DFT results

compound & case & method & remark & C_Q(¹⁷O) [MHz] & asymmetry parameter η of the electric field gradient tensor \\
\hline
amorphous InGaZnO4 & O atom (bonded to 1 In and 2 Ga; to 2 In and 2 Ga without the defect; 2.00 Å from the defect) at an O vacancy holding one H (charge +1; as H on metal; the missing O was bonded to 1 In, 1 Ga and 1 Zn; nearest metals In at 1.9 Å, Ga at 2.3 Å, Zn at 2.4 Å, In at 2.8 Å and In at 3.4 Å) & r²SCAN & such values missed their lab check; a learned potential made the glass & 5.08 & 0.33 \\